DFT results

DFT-LDA run on ordered AlAs₀.₅Sb₀.₅ in P3m1, neutral missing As atom (site 2 of 3), 48-atom cell, from the pure elements (remark: doubtful: it includes the strain energy of another functional's geometry) finished: E_f = 3.75 eV
DFT (PBEsol) run on AgAuO in Cmme, neutral antisite Au on the Ag sublattice, 24-atom cell, from the pure elements finished: E_f = 0.41 eV
PET-OMAD-S (machine-learned potential) run on Ga₂AlAs₃ in Imm2, neutral antisite Al on the Ga sublattice, 30-atom cell, from the pure elements finished: E_f = -0.24 eV
PET-MAD-S 1.6 (machine-learned potential) run on W₂MoS₅Se, neutral antisite S on the W sublattice (next to 5 S and 1 Se) in a sheet, 27-atom cell, from the pure elements finished: E_f = 5.53 eV
MACE-MPA-0 (machine-learned potential) run on zinc-blende aluminum phosphide, neutral missing P atom, 54-atom cell, P-rich finished: E_f = 3.48 eV
MACE-MPA-0 (machine-learned potential) run on GaAlO₃ in Cm, neutral missing Ga atom (6-fold site), 30-atom cell, from the pure elements finished: E_f = 9.64 eV
SevenNet-0 (machine-learned potential) run on vacancy-ordered double perovskite rubidium hexachlorostannate, neutral antisite Cl on the Sn sublattice, 36-atom cell, from the pure elements (remark: doubtful) finished: E_f = 6.47 eV
DFT (PBEsol) run on Si₂CGe in P-4m2, neutral missing Ge atom, 32-atom cell, from the pure elements (remark: doubtful) finished: E_f = -1.84 eV